orthorhombic Al$_{5}$Ru$_{6}$Ge (space group No. 65) by r²SCAN => incompressibility 227 GPa
Ba2ZnGa3Al4 (space group P-4m2) by r²SCAN => incompressibility 55 GPa
tetragonal Au$_{4}$Mg$_{5}$Ge (space group No. 123) by r²SCAN => incompressibility 83 GPa
monoclinic In$_{5}$Ni$_{2}$Y$_{4}$ (space group No. 10) by r²SCAN => incompressibility 69 GPa
monoclinic Fe$_{6}$MnBa$_{7}$F$_{34}$ (space group No. 12) by r²SCAN+U => incompressibility 57 GPa
α-copper(II) pyrophosphate (space group No. 15) by r²SCAN => incompressibility 93 GPa
tetragonal ZnCrY$_{2}$As$_{2}$O$_{2}$ (space group No. 115) by r²SCAN => incompressibility 85 GPa
rhombohedral NiFe$_{4}$Ge$_{2}$ (space group No. 166) by r²SCAN => incompressibility 153 GPa
K2NiCl4 (space group I4/mmm) by r²SCAN+U+rVV10 => incompressibility 30 GPa
triclinic C$_{13}$H$_{15}$N$_{3}$O$_{2}$ (space group No. 2) by r²SCAN+rVV10 => incompressibility 15 GPa
tetragonal GaInZnSe$_{4}$ (space group No. 82) by r²SCAN+rVV10 => incompressibility 44 GPa
tetragonal Pt$_{4}$Y$_{2}$GeSi$_{3}$ (space group No. 115) by r²SCAN => incompressibility 162 GPa
orthorhombic GaAg$_{2}$SbS$_{4}$ (space group No. 31) by r²SCAN => incompressibility 47 GPa
trigonal Zn$_{2}$Au$_{2}$YSr (space group No. 164) by r²SCAN => incompressibility 65 GPa
Sc3Mn2Co7 (space group R-3m) by r²SCAN => incompressibility 136 GPa
Y6PdCu5 (space group Cmmm) by r²SCAN => incompressibility 78 GPa